Calculated properties

According to PET-MAD-S 1.6 (machine-learned potential), Pb5SSe4 (Immm) has a lowest ω_opt(Γ) (< 0 if imaginary) of -45.81 cm-1.
According to DFT-LDA, NbMoN2 (P63/mmc) has a lowest ω_opt(Γ) (< 0 if imaginary) of 139.5 cm-1.
According to DFT (PBE), zinc blende AlP (F-43m, No. 216) (-3% (110) biaxial strain) has a lowest ω_opt(Γ) (< 0 if imaginary) of 441.6 cm-1.
At the DFT (PBE) level, cubic LiTl2InF6 (Fm-3m, No. 225) (+1% axial strain in the [001] direction) shows a lowest ω_opt(Γ) (< 0 if imaginary) of 43.40 cm-1, a mean high-frequency relative permittivity of 3.070, an orientationally averaged refractive index in the long-wavelength limit of 1.752 and an extraordinary minus ordinary refractive index of 0.000.
At the DFT (PBEsol) level, tetragonal CaMgCl4 (P4/mmm, No. 123) shows a lowest ω_opt(Γ) (< 0 if imaginary) of -97.17 cm-1, a mean high-frequency relative permittivity of 3.334, an orientationally averaged refractive index in the long-wavelength limit of 1.826 and an extraordinary minus ordinary refractive index of 0.006.
According to PET-OMat-S+D3(BJ) (machine-learned potential), orthorhombic ScB6N7 (Fmm2, No. 42) has a lowest ω_opt(Γ) (< 0 if imaginary) of -272.1 cm-1.
According to SevenNet-l3i5 (machine-learned potential), CPb9 (I-4) (remark: doubtful: it relaxed to a cell whose proportions differ from the given one's by over 8%) has a lowest ω_opt(Γ) (< 0 if imaginary) of 11.32 cm-1.
At the DFT (PBE) level, 4H-ZnS (+1.6% (0001) biaxial strain) shows a lowest ω_opt(Γ) (< 0 if imaginary) of 55.84 cm-1.
At the PET-OMAD-S+D3(BJ) (machine-learned potential) level, GaAl6SbAs6 (Imm2) shows a lowest ω_opt(Γ) (< 0 if imaginary) of 45.84 cm-1.
According to GFN1-xTB (tight binding), anatase TiO2 (I41/amd, No. 141) (+1% (001) biaxial strain) has a lowest ω_opt(Γ) (< 0 if imaginary) of -33.52 cm-1.
According to PET-OMat-S (machine-learned potential), h-BN-type MgO has a lowest ω_opt(Γ) (< 0 if imaginary) of 284.5 cm-1.
According to MACE-MPA-0 (machine-learned potential), Ca4AsBiO (I4mm) has a lowest ω_opt(Γ) (< 0 if imaginary) of 67.06 cm-1.
At the PET-MAD-S 1.6 (machine-learned potential) level, TiVGe4 (F222) shows a lowest ω_opt(Γ) (< 0 if imaginary) of 91.76 cm-1.
According to DFT (PBEsol), orthorhombic CaCl2 (Pnnm) (+1% biaxial strain in the (100) plane) has a lowest ω_opt(Γ) (< 0 if imaginary) of 44.54 cm-1, a mean high-frequency relative permittivity of 2.879 and an orientationally averaged refractive index in the long-wavelength limit of 1.697. In the lab, unstrained CaCl2 (Pnnm) shows a refractive index of 1.52 (at 589 nm, 298 K).
According to MACE-MPA-0 (machine-learned potential), a sheet of GeBi2Te4 (+2% biaxial strain in its plane) has a lowest ω_opt(Γ) (< 0 if imaginary) of 25.27 cm-1.
According to EAM (force field), Fe2CoPd (P4/mmm) has a lowest ω_opt(Γ) (< 0 if imaginary) of 127.7 cm-1.
According to SevenNet-l3i5 (machine-learned potential), rhombohedral AgCrTe2 (R3m, No. 160) (+3% (0001) biaxial strain) has a lowest ω_opt(Γ) (< 0 if imaginary) of 53.31 cm-1.
At the rigid-ion Morse (force field) level, rutile SnO2 (P42/mnm) (+1.6% uniaxial strain along [001], other dimensions held) shows a lowest ω_opt(Γ) (< 0 if imaginary) of 169.6 cm-1.
According to SevenNet-l3i5 (machine-learned potential), In2GaAlSe6 (R3) has a lowest ω_opt(Γ) (< 0 if imaginary) of 36.07 cm-1.
At the r2SCAN meta-GGA level, an isolated sheet of HfSe2 shows a lowest ω_opt(Γ) (< 0 if imaginary) of 103.3 cm-1.
At the r2SCAN meta-GGA level, trigonal Cd3S2Se (P3m1, No. 156) shows a lowest ω_opt(Γ) (< 0 if imaginary) of 32.95 cm-1.
According to DFT (PBE), tetragonal Ba2ScTaO6 (P4/mmm, No. 123) (+1.5% (110) biaxial strain) has a lowest ω_opt(Γ) (< 0 if imaginary) of -142.6 cm-1.
At the DFT (PBE) level, tetragonal ScH2F (P4/mmm, No. 123) shows a lowest ω_opt(Γ) (< 0 if imaginary) of -257.8 cm-1.
At the r²SCAN+D3(BJ)-ATM level, tetragonal Li4AsH (I41/a, No. 88) (-0.75% axial strain in the [001] direction) shows a lowest ω_opt(Γ) (< 0 if imaginary) of 84.26 cm-1, a mean high-frequency relative permittivity of 6.147 and an orientationally averaged refractive index in the long-wavelength limit of 2.479.